First-principles data

Q: What does r²SCAN+U+rVV10 give for MnTeF$_{2}$ (R$\bar{3}$m)?
A: The zz component of the F electric-field-gradient tensor in its principal axis system is -3.05 ×10²¹ V/m² and the quadrupole asymmetry parameter for fluorine is 0.00.